First-principles data

formula; space group; case; theory; remark; result
an isolated pair of neutral Ca and Sr atoms; -; lowest electronic state found; scalar-relativistic r²SCAN; -; "energy separation of the two lowest-lying electronic configurations found at an internuclear distance of 0.25 Å 0.03 eV; energy separation of the two lowest-lying electronic configurations found at an internuclear distance of 0.3 Å 0.10 eV; energy separation of the two lowest-lying electronic configurations found at an internuclear distance of 0.35 Å 0.14 eV; energy separation of the two lowest-lying electronic configurations found at an internuclear distance of 0.6 Å 0.17 eV; energy separation of the two lowest-lying electronic configurations found at an internuclear distance of 0.7 Å 0.28 eV; energy separation of the two lowest-lying electronic configurations found at an internuclear distance of 0.8 Å 0.74 eV"
the reaction cyclo[CCH(O)CH2CH2CCHCH2CH2]* + O* → cyclo[CCH(O)CH2CH2CCHCH2CH]* + OH* on Rh(211); -; -; rev-vdW-DF2; not checked against measurements; Δ_rE for separately adsorbed species -0.64 eV
amorphous In-Ga-Zn-O (In:Ga:Zn = 1:2:1); -; "Ga atom (neighbours O at 1.79, 1.87, 1.89 and 2.01 Å; nearest metal Zn at 2.77 Å; 2.5 Å from the defect) at an O vacancy (charge +2; the missing O was bonded to 3 Ga; nearest metals Ga at 2.5 Å, Ga at 2.7 Å, Ga at 3.3 Å, Zn at 3.3 Å and Zn at 3.4 Å)"; LAK on r²SCAN geometries; "such values missed their lab check; a learned potential made the glass; includes a lasting rearrangement of the glass; the sign means little, as η is near 1"; "NQCC C_Q for Ga-71 -28.8 MHz; electric field gradient asymmetry parameter 0.91"
gaseous AlH(NH2); -; name: amidohydridoaluminium; r²SCAN-D4//ωB97X-D3(BJ); not checked against measurements; "VIE 7.88 eV; first adiabatic ionization energy 7.02 eV; vertical first electron affinity 0.48 eV; adiabatic electron affinity (EA_a) 0.80 eV; vertical detachment energy of the anion 1.05 eV"
half-Heusler PtMgSb; F-43m; geometry optimized at the r²SCAN level; r²SCAN + SOC + Boltzmann transport with a constant mean free path; not checked against measurements; "three-axis average of the transverse orbital MR at a field-mean free path product of 100 T nm 0.49 %; three-axis average of the transverse orbital MR at a field-mean free path product of 1000 T nm 18 %; orbital contribution to the longitudinal magnetoresistance at Bλ = 100 T nm, averaged over x, y and z 0.40 %; orbital contribution to the longitudinal magnetoresistance at Bλ = 1000 T nm, averaged over x, y and z 11 %"
gaseous ZrFCl; -; name: chlorofluorozirconium; ωB97X-D3(BJ); -; "harmonic wavenumber of normal mode 1 of 3 in order of increasing frequency 86 1/cm; harmonic wavenumber of normal mode 2 of 3 in order of increasing frequency 389 1/cm; harmonic wavenumber of normal mode 3 of 3 in order of increasing frequency 638 1/cm"
atomic Cl adsorbed on Si0.5Ge0.5(100)-(2×1), with one H on each dimer atom; -; coverage of 0.82 × 10¹⁴ cm⁻²; ωB97M-V//r²SCAN+rVV10; "not checked against measurements; one random arrangement of the alloy; a bond of the surface opens"; "binding energy to the surface (negative if bound) -2.15 eV; binding energy relative to ½ Cl2 (negative = more stable than ½ Cl2) -0.90 eV"
aqueous-phase Si–H hydrolysis of Si(OH)2F-H by H2O; -; model with 3 extra explicit waters, reacting associatively in pure water; ωB97M-V/SMD//B3LYP-D4; this method missed its lab check; "electronic energy of the reactant complex relative to the isolated reactants -39.7 kJ/mol; electronic energy ΔE of transition state 1 (2 hydrogen transfers and Si–O bond formation) referenced to the free reactants 10.8 kJ/mol; relative electronic energy of the adduct intermediate (separated reactants set to zero) -2.1 kJ/mol; electronic energy of transition state 2, where the silicon–hydrogen bond breaks and hydrogen is transferred, relative to infinitely separated reactants 36.5 kJ/mol; electronic energy of the post-reaction complex with respect to the separated reactants -99.0 kJ/mol"
reaction of [MoO3(OH)]⁻ with C2H4O2 in water to give [MoO3(C2H3O2)]⁻ and H2O; -; ligand, in any protonation state: acetate; PBE0-D3(BJ)/SMD//B3LYP-D4 with no outer waters; not checked against measurements, and ωB97M-V/SMD's mean absolute error on binding constants is 8.1 log units; log_10 K (25 °C) -1.9
gas-phase reaction P(NMe2)3 + NH3 → P(NH2)(NMe2)2 + HNMe2; -; -; transition-state theory on CCSD(T)//PBE0-D3(BJ); "not checked against measurements; the barrier from the reactants' complex may be much higher"; "lg(k′/s⁻¹) at 200 °C and 100 Pa coreactant partial pressure, pseudo-first-order -19.1; lg(k′/s⁻¹) at 300 °C and 100 Pa coreactant partial pressure, pseudo-first-order -15.4; lg(k′/s⁻¹) at 400 °C and 100 Pa coreactant partial pressure, pseudo-first-order -12.8"
Co_i in amorphous SiO2; -; q = +1, E_F = E_g/2 above the VBM, average of the lowest-energy sites of all cells; PBEsol on r²SCAN geometries; "not checked against measurements; a learned potential made the glass"; "heat of solution relative to bulk Co 3.55 eV; solution energy relative to a free Co atom -2.27 eV"
unsupported (100) thin film of I41/amd anatase TiO2 with a thickness of 8 metal-atom layers; -; (2×1) surface cell of 72 Å², 4 H2O adsorbed per side; r²SCAN+rVV10; not checked against measurements; "average bond length d_avg in cation layer 1 from the surface (mean of both sides of the slab) 1.934 Å; average bond length d_avg in cation layer 2 from the surface (mean of both sides of the slab) 1.950 Å; average bond length d_avg in cation layer 3 from the surface (mean of both sides of the slab) 1.943 Å; average bond length d_avg in cation layer 4 from the surface (mean of both sides of the slab) 1.945 Å"
tBuCOOH adsorbed on bare α-MoO3(010); -; molecular adsorbate, areal density 0.77 nm⁻²; ωB97M-V//r²SCAN+rVV10; -; binding energy to the surface (negative if bound) -0.55 eV
zero-bias MIM junction of FE Hf0.5Zr0.5O2(111) (Pca2_1) with Ru(0001) on both sides; -; 6 cation planes thick, ordered alloy, hcp Ru strained to fit the film, abrupt single-domain model, polarization counted from cubic fluorite, at the interface that the polarization points away from; r²SCAN+rVV10; not checked against measurements; "areal number density of film O to electrode Ru contacts 11.0 per nm²; shortest contact distance between film O and electrode Ru atoms 1.98 Å; average O(film)–Ru(electrode) bond length 2.18 Å; areal number density of film Zr to electrode Ru contacts 17.7 per nm²; shortest contact distance between film Zr and electrode Ru atoms 2.96 Å; average Zr(film)–Ru(electrode) bond length 3.44 Å"
reaction Ti(CH3CH(CH3)O)N* → TiN* + CH3CH(CH3)O* on N/Ti-terminated TiN(100); -; -; r²SCAN+rVV10//rev-vdW-DF2; this method puts whole depositions too far uphill; Δ_rE for separately adsorbed species 1.30 eV
amorphous InGaZnO4 generated with a cooling rate of 3 K/ps; -; "O atom (bonded to 2 In, 1 Ga and 1 Zn; 3.20 Å from the defect) at interstitial H (charge -1; as H on metal; nearest metals In at 1.9 Å, Zn at 1.9 Å, Zn at 2.5 Å, In at 3.2 Å and In at 3.3 Å)"; r2SCAN; "such values missed their lab check; a learned potential made the glass; usually not the lowest form at this charge; includes a lasting rearrangement of the glass"; "NQCC C_Q for ¹⁷O 1.31 MHz; electric field gradient asymmetry parameter 0.34"
wurtzite GaN; P63mc; interstitial Si, in the growth that favours it most, with chemical potentials relative to the elements of -1.24 eV for Si; r²SCAN with HSE06 band edges; "a lower state may be missing; not checked against measurements"; "charge-state +2 formation energy (E_F at the VB maximum) 3.51 eV; charge-state 0 formation energy (E_F at the VB maximum) 9.22 eV; formation energy with the Fermi level at midgap 6.72 eV"
gas-phase dissociative electron attachment e⁻ + BMe(OH) → B(OH) + CH3⁻; -; -; CCSD(T)//ωB97X-D3(BJ); not checked against measurements; thermodynamic energy threshold E_thr at 0 K 2.20 eV
Ru; P6_3/mmc; unsupported 0.21-nm-thick nanosheet with (0001) faces, made, 1 ML, T = 300 K, I ∥ [1-100]; RPBE on rescaled r²SCAN geometries; not checked against measurements; "ballistic conductance per unit width at E − E_F = -0.2 eV 9.20 G₀/nm; ballistic conductance per unit width at E − E_F = -0.1 eV 9.05 G₀/nm; ballistic conductance per unit width at E − E_F = +0.1 eV 8.54 G₀/nm; ballistic conductance per unit width at E − E_F = +0.2 eV 8.51 G₀/nm"
α-cristobalite SiO2(101) with 4.9 single silanols per nm²; -; "band of the skeletal bend at CH bonded to two C and Hf (the lower in wavenumber of 2 such; 2 modes per cell) at the reacting site after the step O-H* + Hf(MeCp)2Me(OMe) → O-Hf(MeCp)2(OMe)* + CH4, 1.6 nm² cell"; r²SCAN+rVV10; "such values missed their lab check in r2SCAN+rVV10; the product may have lower forms"; "intensity-weighted mean harmonic frequency 625 1/cm; harmonic frequency with H replaced by D 556 1/cm"
gas-phase reaction TaCl3(NH2)2 → TaCl2(NH2)2 + Cl; -; -; a collision-limit estimate on PBE0-D3(BJ); not checked against measurements; "upper limit of log10 k∞ (k∞ in s⁻¹) at 200 °C -25.4; upper limit of log10 k∞ (k∞ in s⁻¹) at 300 °C -17.9; upper limit of log10 k∞ (k∞ in s⁻¹) at 400 °C -12.7"
HCl-dosed β-Si3N4(0001) with 6.0 nm⁻² NH2 and 6.0 nm⁻² NH, at HCl coverage 2.7 nm⁻²; -; reaction HCl(g) → HCl(surface, split or whole), lateral cell area of 1.50 nm²; RPBE//r²SCAN+rVV10; not checked against measurements; "mean reaction energy between zero coverage and this coverage -0.78 eV; average reaction energy from 1.3 per nm² to this coverage -0.96 eV"
gas-phase dissociative ionization e⁻ + PH2Et → PH2 + C2H5⁺ + 2 e⁻; -; -; PBE0-D3(BJ)//ωB97X-D3(BJ); not checked against measurements; thermodynamic energy threshold E_thr at 0 K 11.01 eV
Ga2O3 with an amorphous structure; -; "O atom (bonded to 3 Ga; 3.48 Å from the defect) at interstitial H (charge -1; as H on metal; nearest metals Ga at 1.6 Å, Ga at 2.5 Å, Ga at 2.6 Å, Ga at 2.8 Å and Ga at 3.7 Å)"; r2SCAN; "such values missed their lab check; a learned potential made the glass; usually not the lowest form at this charge; includes a lasting rearrangement of the glass"; "NQCC C_Q for ¹⁷O 5.21 MHz; electric field gradient asymmetry parameter 0.32"
the gas-phase dissociation Y(SiH3)Cl2⁺ → Y(SiH3)Cl + Cl⁺; -; -; ωB97M-V//ωB97X-D3(BJ); not checked against measurements; ΔE of dissociation at 0 K 10.13 eV
gaseous Hf(OMe)3⁻; -; singlet, anion of: trimethoxohafnium; ωB97X-D3(BJ); -; zero-point energy 3.315 eV
polar orthorhombic (Pca21) ZrO2 with Sr on 3.12% of the cation sites and compensating vacancies on 1.56% of the O sites; -; (111) film at -3% biaxial strain, one quasi-random Zr31SrO63 cell, single domain, axis 1 the long one and 3 along the polarization as counted from fluorite; PBEsol; not checked against measurements; effective piezoelectric coefficient d33,f of a clamped film along the film normal -6.79 pm/V
aqueous-phase scission of the tin–oxygen bond in Sn(OH)2F-OSn(OH)3 (a molecular model for SnO2) by the OH⁻ ion; -; 3 additional explicit water molecules, 1 M etchant, hydrolysis; r²SCAN-D4/SMD//B3LYP-D4; "this method missed its lab check; the change with temperature is unreliable; the metal has fewer neighbors than in many solids, so may react far more easily than its film; the metal may hold too few waters; ωB97M-V's barriers on metals are below measured ones; forms with a further bridge, which can be much lower, were left out"; log10 of the Eyring rate constant per bond (s⁻¹) at 80 °C and 1 M etchant 6.1
diamond cubic Si; Fd-3m; interstitial Sc, charge 0, spin 3/2, about Td symmetry; r²SCAN on HSE06 geometries; "the ground state is unsure; sensitive to the k-mesh"; "total net spin on scandium atoms 0.62 electrons; total net spin on silicon atoms 2.38 electrons"
amorphous In-Ga-Zn-O (In:Ga:Zn = 10:1:1); -; "O atom (neighbours In at 2.12 Å (which has 5 O), In at 2.18 Å (6 O), In at 2.26 Å (6 O); 2.78 Å from the defect) at interstitial H (charge -1; as H on metal; nearest metals In at 1.9 Å, In at 2.3 Å, In at 2.9 Å, Ga at 3.1 Å and Ga at 3.4 Å)"; r2SCAN; "such values missed their lab check; a learned potential made the glass; usually not the lowest form at this charge"; "NQCC C_Q for ¹⁷O 3.44 MHz; electric field gradient asymmetry parameter 0.59"
clean (110) surface of molybdenum; -; "reaction MoCl5 → MoCl4* + Cl* at a full inhibitor layer of diethyl disulfide (bound by Et2S2 → 2 C2H5S*; 2.6 per nm²), lateral cell area: 1.54 nm²"; rev-vdW-DF2//r²SCAN+rVV10; "not checked against measurements; the inhibitors move aside, over an unknown barrier"; energy of the adsorbed products relative to the separated reactants -4.45 eV
polar orthorhombic (Pca21) Hf0.5Zr0.5O2 with Er on 6.25% of the cation sites and compensating vacancies on 1.56% of the O sites; -; (001) film at +2% biaxial strain, one quasi-random Hf15Zr15Er2O63 cell, single domain, axis 1 the long one and 3 along the polarization as counted from fluorite; PBEsol; not checked against measurements; effective piezoelectric coefficient d33,f of a clamped film along the film normal -5.71 pm/V